Within r²SCAN, Re₈Sc₅Si₁₂ in Amm2 is found to have a states at the Fermi level per eV per atom of its element (Sc 3d) of 0.26, a states at the Fermi level per eV per atom of its element (Re 5d) of 0.37 and a states at the Fermi level per eV per atom of its element (Si 3p) of 0.068.
Ag2Au5Al3 in C2/c was studied in r²SCAN, where its states at the Fermi level per eV per atom of its element (Ag 4d) equals 0.050, its states at the Fermi level per eV per atom of its element (Au 5d) equals 0.062 and its states at the Fermi level per eV per atom of its element (Al 3p) equals 0.29.
Within r²SCAN, SrAuAs in P63/mmc is found to have a states at the Fermi level per eV per atom of its element (Sr 4d) of 0.012, a states at the Fermi level per eV per atom of its element (Au 5d) of 0.016, a states at the Fermi level per eV per atom of its element (As 4s) of 0.004 and a states at the Fermi level per eV per atom of its element (As 4p) of 0.049.
Within r²SCAN, Zn₅NbSc₄ in P4/mmm is found to have a states at the Fermi level per eV per atom of its element (Sc 3d) of 1.07, a states at the Fermi level per eV per atom of its element (Nb 4d) of 1.02 and a states at the Fermi level per eV per atom of its element (Zn 3d) of 0.018.
LiMgPdSn-type SnCoFeTi was studied in r²SCAN, where its states at the Fermi level per eV per atom of its element (Ti 3d) equals 0.28, its states at the Fermi level per eV per atom of its element (Fe 3d) equals 0.38, its states at the Fermi level per eV per atom of its element (Co 3d) equals 0.36, its states at the Fermi level per eV per atom of its element (Sn 5s) equals 0.008 and its states at the Fermi level per eV per atom of its element (Sn 5p) equals 0.12.
Within r2SCAN+rVV10, La₆CaSe₈ in Fm3̄m is found to have a states at the Fermi level per eV per atom of its element (Ca 3d) of 0.069, a states at the Fermi level per eV per atom of its element (La 5d) of 0.53, a states at the Fermi level per eV per atom of its element (La 4f) of 0.12 and a states at the Fermi level per eV per atom of its element (Se 4p) of 0.036.
Within r²SCAN, Zr₄C₂S in R3̄m is found to have a states at the Fermi level per eV per atom of its element (Zr 4d) of 0.51, a states at the Fermi level per eV per atom of its element (C 2p) of 0.087 and a states at the Fermi level per eV per atom of its element (S 3p) of 0.036.
Ru₂EuP₂ in I4/mmm was studied in r²SCAN, where its states at the Fermi level per eV per atom of its element (Eu 5d) equals 0.24, its states at the Fermi level per eV per atom of its element (Eu 4f) equals 0.53, its states at the Fermi level per eV per atom of its element (Ru 4d) equals 0.37 and its states at the Fermi level per eV per atom of its element (P 3p) equals 0.21.
GaAu₇Ge₂ in Cmmm was studied in r²SCAN, where its states at the Fermi level per eV per atom of its element (Au 5d) equals 0.10, its states at the Fermi level per eV per atom of its element (Ga 4s) equals 0.16, its states at the Fermi level per eV per atom of its element (Ga 4p) equals 0.40, its states at the Fermi level per eV per atom of its element (Ge 4s) equals 0.070 and its states at the Fermi level per eV per atom of its element (Ge 4p) equals 0.48.
FePd6Zn2 in P42/mnm was studied in r²SCAN, where its states at the Fermi level per eV per atom of its element (Fe 3d) equals 0.53, its states at the Fermi level per eV per atom of its element (Pd 4d) equals 0.26 and its states at the Fermi level per eV per atom of its element (Zn 3d) equals 0.007.
Within r²SCAN, Ni₂ScSb in P6₃/mmc is found to have a states at the Fermi level per eV per atom of its element (Sc 3d) of 0.67, a states at the Fermi level per eV per atom of its element (Ni 3d) of 0.77, a states at the Fermi level per eV per atom of its element (Sb 5s) of 0.013 and a states at the Fermi level per eV per atom of its element (Sb 5p) of 0.51.
Within r²SCAN, Cu₂Y₃ in Cmmm is found to have a states at the Fermi level per eV per atom of its element (Y 4d) of 0.99 and a states at the Fermi level per eV per atom of its element (Cu 3d) of 0.061.
GaZn₂Pt₉ in P4/mmm was studied in r²SCAN, where its states at the Fermi level per eV per atom of its element (Pt 5d) equals 0.84, its states at the Fermi level per eV per atom of its element (Zn 3d) equals 0.016, its states at the Fermi level per eV per atom of its element (Ga 4s) equals 0.14 and its states at the Fermi level per eV per atom of its element (Ga 4p) equals 0.13.
Within r²SCAN, SrMo2Ge2C in P4/mmm is found to have a states at the Fermi level per eV per atom of its element (Sr 4d) of 0.12, a states at the Fermi level per eV per atom of its element (Mo 4d) of 0.92, a states at the Fermi level per eV per atom of its element (Ge 4s) of 0.024, a states at the Fermi level per eV per atom of its element (Ge 4p) of 0.19 and a states at the Fermi level per eV per atom of its element (C 2p) of 0.11.
Y2ZnInAl in P21/m was studied in r²SCAN, where its states at the Fermi level per eV per atom of its element (Y 4d) equals 0.91, its states at the Fermi level per eV per atom of its element (Zn 3d) equals 0.015, its states at the Fermi level per eV per atom of its element (In 5s) equals 0.018, its states at the Fermi level per eV per atom of its element (In 5p) equals 0.24 and its states at the Fermi level per eV per atom of its element (Al 3p) equals 0.23.
Within r²SCAN, TaZr₅C₆ in C2/m is found to have a states at the Fermi level per eV per atom of its element (Zr 4d) of 0.17, a states at the Fermi level per eV per atom of its element (Ta 5d) of 0.20 and a states at the Fermi level per eV per atom of its element (C 2p) of 0.16.
Rh₂PrGe₂ in I4/mmm was studied in r²SCAN, where its states at the Fermi level per eV per atom of its element (Pr 5d) equals 0.83, its states at the Fermi level per eV per atom of its element (Rh 4d) equals 0.56, its states at the Fermi level per eV per atom of its element (Ge 4s) equals 0.027 and its states at the Fermi level per eV per atom of its element (Ge 4p) equals 0.29.
Within r²SCAN, Co₂Sc₂Si in Immm is found to have a states at the Fermi level per eV per atom of its element (Sc 3d) of 0.50, a states at the Fermi level per eV per atom of its element (Co 3d) of 0.47 and a states at the Fermi level per eV per atom of its element (Si 3p) of 0.25.
La4GeP2S in P2/m was studied in r2SCAN+rVV10, where its states at the Fermi level per eV per atom of its element (La 5d) equals 0.14, its states at the Fermi level per eV per atom of its element (La 4f) equals 0.025, its states at the Fermi level per eV per atom of its element (Ge 4s) equals 0.001, its states at the Fermi level per eV per atom of its element (Ge 4p) equals 0.33, its states at the Fermi level per eV per atom of its element (P 3p) equals 0.065 and its states at the Fermi level per eV per atom of its element (S 3p) equals 0.010.
Within r²SCAN, TaRu₂Ge in I4/mmm is found to have a states at the Fermi level per eV per atom of its element (Ru 4d) of 0.43, a states at the Fermi level per eV per atom of its element (Ta 5d) of 0.48, a states at the Fermi level per eV per atom of its element (Ge 4s) of 0.037 and a states at the Fermi level per eV per atom of its element (Ge 4p) of 0.20.
Within r²SCAN, Ni₂SiAs in Pbca is found to have a states at the Fermi level per eV per atom of its element (Ni 3d) of 0.38, a states at the Fermi level per eV per atom of its element (Si 3p) of 0.22, a states at the Fermi level per eV per atom of its element (As 4s) of 0.050 and a states at the Fermi level per eV per atom of its element (As 4p) of 0.28.
Within r²SCAN, Ta4Nb2Fe7 in R-3m is found to have a states at the Fermi level per eV per atom of its element (Ta 5d) of 0.67, a states at the Fermi level per eV per atom of its element (Nb 4d) of 1.23 and a states at the Fermi level per eV per atom of its element (Fe 3d) of 0.58.
BaMg6 in Pnma was studied in r²SCAN, where its states at the Fermi level per eV per atom of its element (Ba 5d) equals 1.06.
Co₂Mg₂Sc₇ in Imm2 was studied in r²SCAN, where its states at the Fermi level per eV per atom of its element (Sc 3d) equals 0.90 and its states at the Fermi level per eV per atom of its element (Co 3d) equals 0.22.